First-principles data

Crystal; Space group; System; measured; Functional; Remark; Result
tetragonal CoNi5Al2; I4/mmm; -; -; PET-OMat-S (machine-learned potential); without LO-TO splitting; highest optical phonon frequency at Γ 350 cm⁻¹
thortveitite-type indium germanate; -; -1.2% (100) biaxial strain; -; DFT (LDA); -; "E_strain 2.036 meV atom⁻¹; ⟨σ_∥⟩ (tension positive) -1.896 GPa"
cubic Sr3CdO4; Pm-3m; -; -; GW (G₀W₀@r2SCAN); -; computed VBM–CBM gap 1.71 eV
rhombohedral Pb3Si4C3; R3m; -; -; DFT-PBEsol; -; formation energy from the elements 0.76 eV/atom
CuZnO2; P3m1; -2% uniaxial strain along [1-100]; -; vdW-DF-cx; -; atomic volume 11.7 Å3/atom
monoclinic U2CoS5; C2/c; +1.5% (001) biaxial strain; -; DFT-PBEsol; -; "mean density of states in a window of roughly ±0.4 eV centred on E_F 1.435 states/eV per atom; DOS spin polarization near E_F 64.64 %; largest local spin magnetic moment μ_spin 1.551 μB; E_strain 3.161 meV atom⁻¹; ⟨σ_∥⟩ (tension positive) 1.344 GPa"
orthorhombic ordered WSi1.5Ge0.5; Amm2; ε_[100] = +1.2%, uniaxial; -; LAK; -; computed VBM–CBM gap 0.00 eV
rhombohedral Mo2CrMn3; R-3m; -; -; DFT-PBEsol; -; mean density of states in a window of roughly ±0.2 eV centred on E_F 1.463 states/eV per atom
orthorhombic LiMnSbO; Pmma; -; -; DFT-PBEsol; -; formation energy from the elements -1.04 eV/atom
hexagonal ZnIn2S4; P-3m1; -; ZnIn2S4 (hexagonal, P63mc): optical gap = 2.44 eV (powder, hydrothermal flower-like particles about 1 um across, approximate value, UV-vis diffuse reflectance); r2SCAN+D3(BJ); -; computed lowest direct band-gap energy E_dir 0.570 eV
cubic BaCaHf2O6; Fm-3m; at the lattice parameters of BaSrHf2O6; -; hybrid DFT (HSE06); -; computed lowest direct band-gap energy E_dir 5.224 eV
tetragonal hafnium silicon telluride; P4/nmm; at the lattice parameters of HfSiSe; -; PET-MAD-S 1.6 (machine-learned potential); -; "modulus of rigidity (Hill average) 77.90 GPa; Hill Young's modulus E_H 197.1 GPa; c11 284.9 GPa; c12 131.0 GPa; c13 124.6 GPa; c33 119.3 GPa"